When Ge2S3F2 (space group P21/c) is calculated with DFT-r2SCAN, the cell volume per atom is 22.6 Å³ per atom.
When BaHgGe2O6 (space group P21/c) is calculated with DFT-r2SCAN, the magnetization M is 0.00 μ_B/atom.
We ran r2SCAN+U on VB2O4 (space group #4) and found that its cell volume per atom is 8.3 Å³ per atom.
When Ba2NbMoO6 (space group #225) (transition: Néel) is calculated with HSE06 fit to orders, the Weiss temperature θ from exchange constants fitted to HSE06 spin-configuration energies is -741 K.
When Cr4HfTe5 (space group #187) is calculated with DFT-r2SCAN, the magnetization M is 1.60 μ_B/atom.
When alpha-As2Te3 (space group C2/m) is calculated with DFT-HSE06, the magnetization M is 0.00 μ_B/atom.
We ran DFT-r2SCAN on Cs2Au3SnBi (space group #160) and found that its mass density is 7.30 g/cm3, its formation energy ΔE_cp relative to the most competing phases is 110 meV/atom, its cohesion energy is 2.73 eV atom⁻¹ and its density of states at the Fermi energy is 0.25 per eV per atom.
We ran DFT-r2SCAN on BaHfAl (space group Pnma) and found that its enthalpy of formation is 0.15 eV atom⁻¹.
In the lab, SnGeS3 (P21/c) shows a density of 3.879 g/cm³ (monoclinic, calculated from X-ray cell). We ran rev-vdW-DF2 on SnGeS3 (space group #14) and found that its mass density is 3.90 g/cm3 and its formation energy ΔE_cp relative to the most competing phases is -12 meV/atom.
We ran r2SCAN+U on Ni2WO4(O2) (space group #7) and found that its calculated VBM–CBM gap is 1.53 eV.
When copper(II) molybdate (space group #62) is calculated with r2SCAN+U+rVV10, the maximum altermagnetic splitting ΔE_max is 0.07 eV, the average AM spin splitting is 0.015 eV and the stabilization energy of the best altermagnetic state over the best non-altermagnetic state is -0.1 meV per magnetic atom.
When MnZrGeN3 (space group #186) is calculated with DFT-r2SCAN, the cell volume per atom is 12.1 Å³ per atom.
We ran DFT-r2SCAN on MnFeCo2Al4 (space group #44) and found that its cell volume per atom is 12.3 Å³ per atom.
When Pb3CdZn2O6(OH)6 (space group #14) is calculated with DFT-HSE06, the calculated VBM–CBM gap is 1.71 eV.
We ran r2SCAN+rVV10 on Cu2SiTe3 (space group Imm2) and found that its magnetization M is 0.00 μ_B/atom.
When YScO2 (space group #166) is calculated with DFT-r2SCAN, the bulk modulus is 149 GPa.
When Ti2Ge (space group #194) is calculated with DFT-r2SCAN, the cell volume per atom is 15.6 Å³ per atom.
When MgAl2Se4 (space group #65) is calculated with r2SCAN+rVV10, the cell volume per atom is 23.3 Å³ per atom.
We ran DFT-r2SCAN on MoReAlSi3 (space group #136) and found that its enthalpy of formation is -0.45 eV atom⁻¹.
When ZrMnAu2 (space group #123) is calculated with DFT-r2SCAN, the mass density is 12.39 g/cm3, the formation energy ΔE_cp relative to the most competing phases is 80 meV/atom, the cohesion energy is 4.40 eV atom⁻¹ and the density of states at the Fermi energy is 0.45 per eV per atom.
We ran r2SCAN+U on SrGdMnRhO6 (space group #7) and found that its enthalpy of formation is -2.47 eV atom⁻¹.
When AgZn5C3 (space group Pmc21) is calculated with DFT-r2SCAN, the enthalpy of formation is 0.01 eV atom⁻¹.
When AlP3O6F6 (space group #148) (ISPIN = 1) is calculated with r2SCAN+rVV10, the mass density is 2.56 g/cm3 and the cohesion energy is 5.13 eV atom⁻¹.
We ran r2SCAN+rVV10 on CrNbRuSe6 (space group C2221) (remark: the magnetic order is undecided) and found that its magnetization M is 0.17 μ_B/atom.
When Y3BO3N2 (space group P-6m2) is calculated with DFT-r2SCAN, the magnetization M is 0.00 μ_B/atom.
We ran r2SCAN+rVV10 on xenon(II) bromide (space group #14) and found that its magnetization M is 0.00 μ_B/atom.
When K4LiSn2N3 (space group #1) is calculated with DFT-r2SCAN, the mass density is 2.51 g/cm3, the formation energy ΔE_cp relative to the most competing phases is 63 meV/atom and the cohesion energy is 2.82 eV atom⁻¹.
When LiBe4H5(BH4)4 (space group #81) is calculated with DFT-r2SCAN, the mass density is 0.56 g/cm3, the formation energy ΔE_cp relative to the most competing phases is 12 meV/atom and the cohesion energy is 3.18 eV atom⁻¹.
We ran DFT-r2SCAN on V8BC13H13Se16 (space group #143) and found that its mass density is 4.22 g/cm3, its formation energy ΔE_cp relative to the most competing phases is 60 meV/atom, its cohesion energy is 4.62 eV atom⁻¹ and its density of states at the Fermi energy is 0.25 per eV per atom.
When Co3Ni6Pd2H5 (space group P-3m1) (double counting: fixed, bands: r2scan, kelvin: 600) is calculated with r2SCAN+DMFT at 600 K with a fixed double counting, the share of the density of states projected onto magnetic ions at the poorer gap edge in dynamical mean-field theory (0 if there is no gap or a wide band sets it) is 0.00 %.
We ran DFT-r2SCAN on InTiN2 (space group #143) and found that its calculated VBM–CBM gap is 0.00 eV.
When Cu2Be2O5 (space group #4) is calculated with DFT-r2SCAN, the enthalpy of formation is -1.56 eV atom⁻¹.